* SnRh$_{5}$Mg$_{4}$ in P4/mmm: r2SCAN principal EFG component V$_{zz}$ at the Sn site -5.12 ×10²¹ V/m², Sn-site field-gradient asymmetry parameter 0.00
* In$_{5}$FeHf in P4/mmm: r2SCAN principal EFG component V$_{zz}$ at the Hf site -4.97 ×10²¹ V/m², Hf-site field-gradient asymmetry parameter 0.00, magnitude of C$_{Q}$(Hf) 405 MHz, highest nuclear quadrupole resonance frequency of hafnium 86.8 MHz, principal EFG component V$_{zz}$ at the Fe site 1.35 ×10²¹ V/m², Fe-site field-gradient asymmetry parameter 0.00
* YBa$_{2}$TlS$_{5}$ in Cmc2$_{1}$: r2SCAN+rVV10 principal EFG component V$_{zz}$ at the Tl site 35.1 ×10²¹ V/m², Tl-site field-gradient asymmetry parameter 0.64, principal EFG component V$_{zz}$ at the Y site -2.57 ×10²¹ V/m², Y-site field-gradient asymmetry parameter 0.28
* CrInF$_{3}$ in C2/m: r2SCAN+U+rVV10 principal EFG component V$_{zz}$ at the In site 11.6 ×10²¹ V/m², In-site field-gradient asymmetry parameter 0.40, magnitude of C$_{Q}$(In) 216 MHz, highest nuclear quadrupole resonance frequency of indium 35.5 MHz, principal EFG component V$_{zz}$ at the Cr site -6.96 ×10²¹ V/m², Cr-site field-gradient asymmetry parameter 0.62
* MgBaH$_{4}$ in Cmcm: r2SCAN principal EFG component V$_{zz}$ at the Ba site 3.22 ×10²¹ V/m², Ba-site field-gradient asymmetry parameter 0.51, magnitude of C$_{Q}$(Ba) 18.4 MHz, highest nuclear quadrupole resonance frequency of barium 9.57 MHz, principal EFG component V$_{zz}$ at the Mg site 1.89 ×10²¹ V/m², Mg-site field-gradient asymmetry parameter 0.35
* AgVWO6 in P-31c: r2SCAN principal EFG component V$_{zz}$ at the Ag site 0.87 ×10²¹ V/m², Ag-site field-gradient asymmetry parameter 0.00, principal EFG component V$_{zz}$ at the V site -0.67 ×10²¹ V/m², V-site field-gradient asymmetry parameter 0.00, magnitude of C$_{Q}$(V) 0.846 MHz, highest nuclear quadrupole resonance frequency of vanadium 0.181 MHz
* Cu3PS4 in P-43m: r2SCAN principal EFG component V$_{zz}$ at the Cu site 5.87 ×10²¹ V/m², Cu-site field-gradient asymmetry parameter 0.00, magnitude of C$_{Q}$(Cu) 31.2 MHz, highest nuclear quadrupole resonance frequency of copper 15.6 MHz, principal EFG component V$_{zz}$ at the P site 0.00 ×10²¹ V/m², principal EFG component V$_{zz}$ at the S site 18.7 ×10²¹ V/m²
* Ag$_{2}$PtY$_{8}$ in C2/m: r2SCAN principal EFG component V$_{zz}$ at the Ag site -10.3 ×10²¹ V/m², Ag-site field-gradient asymmetry parameter 0.59
* ReCsBr$_{4}$ in Pbca: r2SCAN+rVV10 principal EFG component V$_{zz}$ at the Cs site 3.03 ×10²¹ V/m², Cs-site field-gradient asymmetry parameter 0.72, magnitude of C$_{Q}$(Cs) 0.251 MHz, highest nuclear quadrupole resonance frequency of cesium 0.051 MHz, principal EFG component V$_{zz}$ at the Re site 42.8 ×10²¹ V/m², Re-site field-gradient asymmetry parameter 0.01
* Mo4Zn5 in I4/mmm: r2SCAN principal EFG component V$_{zz}$ at the Mo site 3.05 ×10²¹ V/m², Mo-site field-gradient asymmetry parameter 0.88, magnitude of C$_{Q}$(Mo) 1.62 MHz, highest nuclear quadrupole resonance frequency of molybdenum 0.438 MHz
* Mn$_{6}$SrO$_{11}$ in Cmc2$_{1}$: r2SCAN+U principal EFG component V$_{zz}$ at the Sr site -5.41 ×10²¹ V/m², Sr-site field-gradient asymmetry parameter 0.35, magnitude of C$_{Q}$(Sr) 39.9 MHz, highest nuclear quadrupole resonance frequency of strontium 6.58 MHz
* tetradymite-type Bi$_{2}$TeSe$_{2}$: r2SCAN+rVV10 principal EFG component V$_{zz}$ at the Bi site 2.31 ×10²¹ V/m², Bi-site field-gradient asymmetry parameter 0.00, magnitude of C$_{Q}$(Bi) 23.5 MHz, highest nuclear quadrupole resonance frequency of bismuth 3.92 MHz, principal EFG component V$_{zz}$ at the Te site 16.2 ×10²¹ V/m², Te-site field-gradient asymmetry parameter 0.00